{"compound": "chalcopyrite AgAlSe2", "system": "(110) biaxial strain, ε = +1.5%", "method": "PBE+D3(BJ)", "lowest optical phonon at the zone centre (negative if imaginary) [cm⁻¹]": 22.19}
{"compound": "Br2HfMnO2", "space_group": "#25", "system": "uniaxial strain ε = +1.2% along [010]", "method": "rev-vdW-DF2", "lattice constant a [Å]": 3.563, "lattice constant b [Å]": 4.014, "lattice constant c [Å]": 8.555, "density [g/cm³]": 5.772, "mean distance to the nearest neighbour [Å]": 2.262, "shortest distance from Mn to its first shell of neighbours [Å]": 2.191}